With r2SCAN meta-GGA, we obtain for CrNi6Ir (space group I4/mmm) a Cr 3d contribution to N(E_F) in states per eV per Cr atom of 1.06, a Ni 3d contribution to N(E_F) in states per eV per Ni atom of 1.32 and an Ir 5d contribution to N(E_F) in states per eV per Ir atom of 0.67.

Calculations on Fe4Ge (space group No. 87) with r2SCAN meta-GGA yield an enthalpy of formation of -0.03 eV atom⁻¹.

With r2SCAN+U+rVV10, we obtain for In2GaTiBr6 (space group No. 2) a magnetic moment per atom of 0.10 μB per atom.

With r2SCAN meta-GGA, we obtain for Zr6Pt2P (space group No. 189) a shear modulus of elasticity of 26.9 GPa, a Young's modulus of elasticity of 76.0 GPa, a Poisson coefficient of 0.41, a theoretical density of 9.01 g cm⁻³, a K of 144 GPa and an A_U of 1.6.

With r2SCAN meta-GGA, we obtain for KFeAlH6 (space group No. 149) a number of 3p electrons per potassium atom in filled states of 6.0, a normalized first moment of the occupied K 3p projected density of states about the VBM of -14.24 eV, a number of 3d electrons per iron atom in filled states of 7.2, a normalized first moment of the occupied Fe 3d projected density of states about the VBM of -0.90 eV, a number of 3p electrons per aluminum atom in filled states of 1.8 and a normalized first moment of the occupied Al 3p projected density of states about the VBM of -4.54 eV.

Calculations on CaIrGe (space group Pnma) with r2SCAN meta-GGA yield a Ca 3d contribution to N(E_F) in states per eV per Ca atom of 0.33, an Ir 5d contribution to N(E_F) in states per eV per Ir atom of 0.51, a Ge 4s contribution to N(E_F) in states per eV per Ge atom of 0.036 and a Ge 4p contribution to N(E_F) in states per eV per Ge atom of 0.42.

With r2SCAN meta-GGA, we obtain for Ti3Nb3Bi2 (space group No. 155) a log-log slope of magnetic moment versus volume of 2.70 and a K of 137 GPa.

Calculations on HfPtAu (space group P4/mmm) with r2SCAN meta-GGA yield a real part of the dielectric constant at a wavelength of 633 nm of 12 and an optical dielectric constant (imaginary part, 633 nm) of 8.7.